According to transition-state theory on r²SCAN+rVV10, an Cu adatom at a close-packed step on Cu(100) with Mg at alternate step-edge sites (remark: this method missed its lab check on barriers; the search for paths was incomplete; the adatom is metastable, as it's lower once it enters or rearranges the surface; the added element's arrangement is assumed) has a rate per path of hopping on the terrace (25 °C) of 58 s⁻¹, a rate per path of hopping on the terrace (100 °C) of 8600 s⁻¹, a rate per path of hopping on the terrace (250 °C) of 2.5e+06 s⁻¹ and a rate per path of hopping on the terrace (400 °C) of 6e+07 s⁻¹.
At the ωB97M-V//ωB97X-D3(BJ) level, the gas-phase dissociation Sn(OMe)⁻ → Sn + OCH3⁻ (remark: not checked against measurements; an atom's spin-orbit lowering may be too small) shows a dissociation energy at 0 K of 2.51 eV.